[r²SCAN+U] CuCoFeF₆ (copper cobalt iron fluoride) in P4₂nm, at 300 K: median mean free path of heat carriers = 5.9 nm, median group velocity vg of the heat carriers = 2.6 km/s, median relaxation time τ of the heat carriers = 1.9 ps